formula	case	method	maximum magnitude of the restoring force acting on the outgoing MoBr [eV/Å]	outward normal displacement Δz of MoBr at the force maximum [Å]	outgoing polar angle θ_out of MoBr at the point of escape [degrees]	lateral KE of the ejected MoBr as it comes clear [eV]	ro-vibrational KE of MoBr upon detachment from the surface [eV]	instantaneous kinetic energy of the substrate atoms as the MoBr breaks clear [eV]
initially bare Mo(110), then modified (added Br: 3.6 per nm²)	recoil ejection of MoBr from the surface, kick along the outward normal to the group MoBr as a whole with ligands that it shared with its neighbours, which has 10 Mo-Mo and 2 Br-Mo bonds to the surface and whose Mo lies 2.07 Å below the highest atom, 0.84 nm² cell at 0 K, one trajectory after a recoil of 9.744 eV	r2SCAN molecular dynamics	3.53	1.04	4	0.00	0.60	0.61